When an ordered monolayer of the alcohol C12H26O (R-OH → RO* + ½ H2, R = dodecyl) on adsorbate-free Ag(111) surface (packing density 3.97 molecules/nm², 2 per supercell) is calculated with r²SCAN+rVV10 on rev-vdW-DF2 geometries (remark: this kind of calculation missed its lab check; such changes were mostly too negative), the work function change upon coating is -0.80 eV.
We ran optB88-vdW on rev-vdW-DF2 geometries on an ordered monolayer of the carboxylic acid C11H5F17O2 (R-COOH → RCOO* + ½ H2, R = 1H,1H,2H,2H-perfluorodecyl) on bare (110) surface of NiAl (packing density 2.89 molecules/nm², 1 per supercell) (remark: not checked against measurements) and found that its ΔE_rxn per molecule (vs uncoated surface + gas, negative if favourable) is -2.80 eV.
We ran harmonic transition-state theory on rev-vdW-DF2 on the reaction CH3CH2OH* → CH3CH2O* + H* on Mo(110) precovered with 2.3 (EtCp) per nm² (1.75 nm² cell) (remark: this method missed its lab check on clean surfaces' barriers) and found that its log₁₀ of the forward rate constant kf (s⁻¹) at 200 °C is 11.5, its log₁₀ of the forward rate constant kf (s⁻¹) at 300 °C is 11.5, its log₁₀ of the forward rate constant kf (s⁻¹) at 400 °C is 11.6 and its log10 kb (s⁻¹ per site, unit coverages) at 300 °C is -3.1.
When interstitial H in amorphous In-Ga-Mg oxide (In:Ga:Mg = 1:1:1) (154-atom sample no. 5) is calculated with HISS + transition-state theory with r²SCAN prefactors (remark: a learned potential made the glass; the activation energy is too high, to judge by measurements on In-Ga-Zn oxides), the Ea of defect diffusion in charge state +1, 100–400 °C is 2.05 eV and the log10 of the diffusion pre-exponential factor D0 in cm²/s, charge state +1, 100 to 400 °C is 0.1.